Computed values

crystal	system	functional	remark	mean ICOHP per H-N bond, added H with 1 N neighbors [eV]	mean H-N bond order (ICOBI) for added H bonded to 1 N
rearranged NH₂/NH-terminated amorphous Si₃N₄ after adsorption of 6.9 HF/nm²	1.16 nm² cell	r2SCAN+rVV10	a rebuilt layer, which a real surface needn't reach; from a provisional projection; one patch of a glass that a learned potential made	-8.92	0.87
AlN(101̄0) slab with 1.1 HCl per nm² adsorbed on its originally bare surface	0.93 nm² cell	r2SCAN+rVV10	from a provisional projection	-8.53	0.86
H-adsorbed TiN(100) (θ = 16.8 H/nm², initially adsorbate-free surface)	0.71 nm² cell	r2SCAN+rVV10	a rebuilt layer, which a real surface needn't reach; from a provisional projection	-8.86	0.84
aminated monoclinic HfO₂(001) (3.8 bridging NH₂/nm², 3.8 bridging OH/nm²) after adsorption of 0.9 HF/nm²	1.05 nm² cell	r2SCAN+rVV10	a rebuilt layer, which a real surface needn't reach; from a provisional projection; the starting surface has a lower form	-8.72	0.86